Computed values

formula; space group; case; method; remark; result
Sr2YBiSe5; C2/m, no. 12; -; DFT-r2SCAN; -; calculated bandgap 2.28 eV
Ba2PF; C2/m; -; DFT-r2SCAN; -; average volume per atom 29.6 Å^3/atom
(ClO2F)2·HF; P1, no. 1; -; r²SCAN+rVV10; -; formation energy per atom -0.57 eV per atom
ScPdB; P-62m, no. 189; -; DFT-r2SCAN; -; magnetic moment per atom 0.00 μB per atom
Mg7VO8; Pmmm, no. 47; -; r²SCAN+U; -; average volume per atom 9.4 Å^3/atom
AuWSe3; P-1, no. 2; -; r²SCAN+rVV10; -; calculated bandgap 0.00 eV
Sr4As2Te; I-42d; -; r²SCAN+rVV10; -; calculated bandgap 1.92 eV
HfZnSi2; P2/m; -; DFT-r2SCAN; -; average volume per atom 15.7 Å^3/atom
As2TeS2; Cm; (001) surface; r²SCAN+rVV10; may be polar; γ_surf 0.20 J/m2
La2Fe3Ga14; I4mm, no. 107; -; DFT-r2SCAN; -; "maximum on-site magnetic moment 2.35 μ_B; volume magnetization μ_0M 0.00 T; abs((N_↑ − N_↓)/(N_↑ + N_↓)) at E_F 0.00 %; energy of the lowest non-ferromagnetic order relative to the ferromagnetic state -101 meV per magnetic atom"
ZnMo3N6; R3m, no. 160; -; DFT-HSE06; -; calculated bandgap 1.74 eV
SrCdInBi2; R-3m, no. 166; -; DFT-r2SCAN; -; "density ρ 7.04 g/cc; energy above the lowest-energy combination of other phases 5 meV/atom; cohesive energy of the solid 2.46 eV per atom; density of states at the Fermi energy 0.03 per eV per atom"
ZnAl14P16; I-42m, no. 121; -; DFT-r2SCAN; -; formation energy per atom -0.55 eV per atom
Bi2ZrO5; Pnma, no. 62; -; r²SCAN+rVV10; -; calculated bandgap 3.31 eV
CuGa3O6; Pna21, no. 33; -; DFT-r2SCAN; -; "maximum on-site magnetic moment 1.03 μ_B; volume magnetization μ_0M 0.00 T; energy of the lowest non-ferromagnetic order relative to the ferromagnetic state -5 meV per magnetic atom"
antimony(III) phosphate; P4/nmm, no. 129; -; the RPA on formation and cohesion (on r²SCAN's orbitals); -; "formation energy in the random phase approximation -1.86 eV per atom; E_coh (RPA) 4.51 eV per atom"